{"formula": "pristine am-Al2O3 surface", "case": "surface Al atom (bonded to 3 O, and to S of the adsorbate; level with the adsorbate-free surface's top heavy atom) beside reacted H2S (split into SH (on Al) and H (on O)), adsorbed at an areal density of 0.90/nm²", "xc": "r2SCAN ΔSCF on r2SCAN+rVV10 geometries", "remark": "its lab check passed, but had no case like this; one small patch, and a learned potential made the glass; its calibration, in a metal, may not carry over; other products may be lower", "core-level Al 2p3/2 binding energy (from the vacuum level of the adsorbate-free surface, calibrated to one measured line) [eV]": 79.58}
{"formula": "bare RuAl(110)", "case": "surface Al atom (bonded to 6 Ru and 2 Al, and to F of the adsorbate; 0.1 Å above the adsorbate-free surface's top heavy atom; one of 2 alike) beside reacted XeF2 (split into Xe (on Ru), F (on Al) and F (on Al and Ru)), coverage 1.00 per nm²", "xc": "r2SCAN ΔSCF on r2SCAN+rVV10 geometries", "remark": "its lab check passed, but had no case like this; its calibration, in a metal, may not carry over; other products may be lower", "core-level Al 2p3/2 binding energy (from the Fermi level, calibrated to one measured line) [eV]": 72.27}
{"formula": "a-InGaZnO4 with OH coverage of 6.9 nm⁻²", "case": "Al atom (in AlClHO; bonded to O and Cl, and to 2 O of the surface) of the adsorbed product of the step O-AlMeCl* + H2O → O-AlCl(OH)* + CH4 (earlier: AlMe2Cl monomer binds at O-H and loses Me as CH4), adsorbed at an areal density of 0.86/nm²", "xc": "r2SCAN ΔSCF on r2SCAN+rVV10 geometries", "remark": "its lab check passed, but had no case like this; one small patch, and a learned potential made the glass; the surface is metastable, as it has a lower form; its calibration, in a metal, may not carry over; the product may have lower forms", "core-level Al 2p3/2 binding energy (from the vacuum level of the adsorbate-free surface, calibrated to one measured line) [eV]": 79.24}
{"formula": "pristine AlN(10-10)", "case": "surface Al atom (bonded to 3 N, and to Cl of the adsorbate; 0.1 Å below the adsorbate-free surface's top heavy atom) beside intact adsorbed SiMe3Cl, adsorbed at an areal density of 1.08/nm²", "xc": "r2SCAN ΔSCF on r2SCAN+rVV10 geometries", "remark": "its lab check passed, but had no case like this; its calibration, in a metal, may not carry over; at best metastable, as a reacted form is lower", "core-level Al 2p3/2 binding energy (from the vacuum level of the adsorbate-free surface, calibrated to one measured line) [eV]": 78.23}
{"formula": "clean Cu(111) surface", "case": "Al atom (bonded to 3 F, and to Cu of the surface) of intact adsorbed AlF3, adsorbed at an areal density of 1.14/nm²", "xc": "RPBE ΔSCF on r2SCAN+rVV10 geometries", "remark": "its lab check passed, but had no case like this; its calibration, in a metal, may not carry over", "core-level Al 2p3/2 binding energy (from the Fermi level, calibrated to one measured line) [eV]": 73.46}
{"formula": "clean p(2×2)-reconstructed Si0.5Ge0.5(100) surface with asymmetric dimers", "case": "Al atom (in C4H10Al; bonded to 2 C, and to Ge of the surface) of reacted AlEt3 (split into C4H10Al (on Ge) and C2H5 (on Si)), adsorbed at an areal density of 0.82/nm²", "xc": "PBEsol ΔSCF on r2SCAN+rVV10 geometries", "remark": "its lab check passed, but had no case like this; one random arrangement of the alloy; its calibration, in a metal, may not carry over; other products may be lower", "core-level Al 2p3/2 binding energy (from the vacuum level of the adsorbate-free surface, calibrated to one measured line) [eV]": 77.88}
{"formula": "pristine NiAl(110)", "case": "surface Al atom (bonded to 6 Ni and 2 Al, and to F of the adsorbate; 0.1 Å above the adsorbate-free surface's top heavy atom) beside reacted CF2 (split into CF (on Al and Ni) and F (on Al)), adsorbed at an areal density of 1.08/nm²", "xc": "RPBE ΔSCF on r2SCAN+rVV10 geometries", "remark": "its lab check passed, but had no case like this; its calibration, in a metal, may not carry over; other products may be lower", "core-level Al 2p3/2 binding energy (from the Fermi level, calibrated to one measured line) [eV]": 72.95}
{"formula": "gaseous aluminium triiodide (AlI3)", "case": "Al atom (bonded to 3 I), free gas-phase molecule", "xc": "HSE06 ΔSCF on r2SCAN+rVV10 geometries", "remark": "its lab check passed, but lacked some of these elements; its calibration, in a metal, may not carry over", "core-level Al 2p3/2 binding energy (from the vacuum level, calibrated to one measured line) [eV]": 81.73}
{"formula": "clean Al(111) surface", "case": "surface Al atom (bonded to 9 Al, and to Ru of the adsorbate; 0.2 Å above the adsorbate-free surface's top heavy atom; one of 3 alike) beside the adsorbed product of the step Ru(dmbd)(CO)3 → Ru(dmbd)(CO)2* + CO* (dmbd = 2,3-dimethylbutadiene), adsorbed at an areal density of 0.91/nm²", "xc": "PBEsol ΔSCF on r2SCAN+rVV10 geometries", "remark": "its lab check passed, but had no case like this; the product may have lower forms", "core-level Al 2p3/2 binding energy (from the Fermi level, calibrated to one measured line) [eV]": 72.88, "core-level Al 2p3/2 binding-energy shift (relative to the substrate's own line) [eV]": 0.24}
{"formula": "α-cristobalite SiO2(101) with 4.9 Q³ silanols/nm²", "case": "Al atom (bonded to 3 C, and to O of the surface) of intact adsorbed Al(iBu)3, adsorbed at an areal density of 0.61/nm²", "xc": "r2SCAN ΔSCF on r2SCAN+rVV10 geometries", "remark": "its lab check passed, but had no case like this; its calibration, in a metal, may not carry over", "core-level Al 2p3/2 binding energy (from the vacuum level of the adsorbate-free surface, calibrated to one measured line) [eV]": 77.65}
{"formula": "dimerized Si(100) (2×1) fully covered by OH/H pairs, one per dimer, with the OH groups in line along one side of the row", "case": "Al atom (bonded to O and 2 C, and to O of the surface) of intact adsorbed AlMe2(OiPr), adsorbed at an areal density of 0.85/nm²", "xc": "r2SCAN ΔSCF on r2SCAN+rVV10 geometries", "remark": "its lab check passed, but had no case like this; its calibration, in a metal, may not carry over", "core-level Al 2p3/2 binding energy (from the vacuum level of the adsorbate-free surface, calibrated to one measured line) [eV]": 77.39}
{"formula": "pristine β-Si3N4(0001)", "case": "Al atom (bonded to 3 Cl, and to N of the surface) of intact adsorbed AlCl3, adsorbed at an areal density of 0.67/nm²", "xc": "r2SCAN ΔSCF on r2SCAN+rVV10 geometries", "remark": "its lab check passed, but had no case like this; the surface is metastable, as it has a lower form; its calibration, in a metal, may not carry over; at best metastable, as a reacted form is lower", "core-level Al 2p3/2 binding energy (from the vacuum level of the adsorbate-free surface, calibrated to one measured line) [eV]": 81.33}